First-principles data

Compound	Space group	System	Functional	Remark	Result
diamond cubic Si	Fd-3m	complex of N at a substitutional site and Sn at a substitutional site, charge -1, Cs but nearly C3v symmetry, local vibrational mode: the 2nd highest of 2	RPBE at r²SCAN's lattice	-	harmonic wavenumber (64-site cell, one k-point) 601 cm-1
low-cristobalite SiO2(101) (single-silanol coverage: 4.9 nm⁻²)	-	band of the O-H stretch of weakly hydrogen-bonded OH bonded to Si (2 modes per cell) at the reacting site before the step O-H* + Mo(NtBu)2(NMe2)2 → O-Mo(NtBu)2(NMe2)* + HNMe2, supercell cross-section 1.6 nm²	DFT-PBEsol	such values missed their lab check in r2SCAN+rVV10	harmonic wavenumber (intensity-weighted mean) 3492 cm-1
beta-Si3N4	P63/m	N on the Si site, charge 0, C1 symmetry, local vibrational mode: the highest of 3 found about its light atoms, mostly of atoms other than the defect's N, in a phonon gap	HSE06 at r²SCAN's lattice	its lab check passed, but had no case like this; further local modes may be missing	harmonic wavenumber 834 cm-1
gaseous SeO(OH)⁻	-	singlet, anion of: hydroxooxoselenium	ωB97X-D3(BJ)	-	harmonic wavenumber (mode 1 of 6 in ascending order) 235 cm-1; harmonic wavenumber (mode 2 of 6 in ascending order) 353 cm-1; harmonic wavenumber (mode 3 of 6 in ascending order) 548 cm-1; harmonic wavenumber (mode 4 of 6 in ascending order) 841 cm-1; harmonic wavenumber (mode 5 of 6 in ascending order) 1016 cm-1; harmonic wavenumber (mode 6 of 6 in ascending order) 3861 cm-1
monoclinic HfO2	P21/c	Al on Hf's site next to N on O's site, charge +2, at a 3-fold site of O, C1 symmetry, local vibrational mode: the only one	PBEsol at r²SCAN's lattice	its lab check passed, but had no case like this	harmonic wavenumber 980 cm-1
surface-hydroxylated α-Al2O3(0001) with bridge-bonded OH at an areal density of 15.3 nm⁻²	-	band of the antisymmetric Hf-Cl stretch of Cl bonded to Hf (one mode per cell) at the reacting site before the step O-H* + O-HfCl3* → (O)2HfCl2* + HCl (earlier: HfCl4 binds at O-H and loses Cl as HCl), supercell cross-section 1.4 nm²	r²SCAN+rVV10	such values missed their lab check in r2SCAN+rVV10; less sure, as it couples to atoms that were held	harmonic wavenumber 306 cm-1; harmonic wavenumber with D in place of H 308 cm-1
4H-SiC	-	complex of P at the Si position and the C self-interstitial, 4H polytype, charge -1, C1 but nearly Cs symmetry, local vibrational mode: the highest of 3, an asymmetric C-C-P stretch	HSE06 at r²SCAN's lattice	-	harmonic wavenumber 1430 cm-1
AlN(10-10), with one NH2 on each top Al and one H on each top N	-	gain peak (mostly the symmetric N-H stretch of weakly hydrogen-bonded NH2 bonded to Al; the higher in wavenumber of 2 such) in the infrared difference spectrum (after less before, reacting groups only, field normal to the surface, 20 cm-1 line width) of the step N-H* + MoO2Cl2 → N-MoO2Cl* + HCl, 0.9 nm² cell	r²SCAN+rVV10	the product may have lower forms	harmonic wavenumber 3470 cm-1